DFT results

Q: What does MS-PBEl give for Ca8As5P [I-4]?
A: The average DOS within approximately ±0.4 eV of the Fermi level is 0.643 states/eV per atom.

Task: estimate the SevenNet-l3i5 (machine-learned potential) result for the Ca-Ir-Pt compound Ca4IrPt [C2/c].
Answer: bulk modulus B_0 42 GPa

Task: estimate the DD-PBE0 result for 9R-BaGeO3.
Answer: calculated VBM–CBM gap 4.2 eV

Task: estimate the HSE06 hybrid DFT result for the (11-20) surface of Hg2Zn3SeTe4 [R3m] (6.5 Å film).
Answer: calculated VBM–CBM gap 1.9 eV

Task: estimate the r2SCAN meta-GGA result for substitutional phosphorus on the nitrogen site in yttrium nitride Y5N [R-3m] (1 in 4).
Answer: average DOS within approximately ±0.4 eV of the Fermi level 1.135 states/eV per atom

Q: What does PBEsol+DMFT give for In2Ga2ZnCuO8 [Pm]?
A: The largest persistent d-electron local moment in the paramagnet is 0.927 μB and the largest unscreened (instantaneous) d-shell local moment is 0.967 μB.

Q: What does GGA-PBEsol give for the (110) surface of Ti-Fe compound Ti2Fe [I4/mmm] (8.3 Å film)?
A: The workfunction is 4.2 eV.

Q: What does SevenNet-l3i5 (machine-learned potential) give for the Ti-W-Al compound Ti3W3Al2 [R32] (remark: without LO-TO splitting)?
A: The highest-frequency Γ mode without LO–TO splitting is 333 cm⁻¹.

Q: What does TM give for AlB2-type CrB2 [P6/mmm]?
A: The net magnetization is 0.5 μ_B/atom.

Task: estimate the PET-MAD-S 1.6+D3(BJ) (machine-learned potential) result for ordered Ga0.2Al0.8N [I-4].
Answer: volume per atom 11 Å3/atom

Task: estimate the HSE06 hybrid DFT result for the (10-11) surface of Ta-Ni compound Ta5Ni8 [R-3m] (8.1 Å film) (remark: doubtful: it includes the strain energy of another functional's geometry).
Answer: E_surf 2.6 J/m²

Q: What does r2SCAN+rVV10 give for a sheet of 1T-Ta2CS2 [P-3m1] (3 layers)?
A: The workfunction is 5.5 eV.

Q: What does r2SCAN meta-GGA give for substitutional beryllium on the gallium site (6-fold site) in Ga2GeO5 [Pnnm] (1 in 8)?
A: The unit cell dimension a is 8.218 Å, the unit-cell parameter b is 8.203 Å, the unit-cell parameter c is 5.802 Å and the per-atom volume change ΔV/V_0 is -0.639 %.

Task: estimate the PBEsol+DMFT result for the Y-Co-Ir-Rh compound Y2CoIr2Rh [C2/m].
Answer: largest persistent d-electron local moment in the paramagnet 0.414 μB, largest unscreened (instantaneous) d-shell local moment 1.537 μB and ratio of the quasiparticle effective mass to the band mass 1.285

Q: What does HSE06 hybrid DFT give for the (001) surface of zirconium cobalt silicide ZrCoSi [Pnma] (17.6 Å film)?
A: The calculated VBM–CBM gap is 0.0 eV.

Task: estimate the vdW-DF-C09 result for the (10-11) surface of Au7Ag6 [R-3m] (4.6 Å film) (remark: doubtful: it includes the strain energy of another functional's geometry).
Answer: E_surf 1.4 J/m²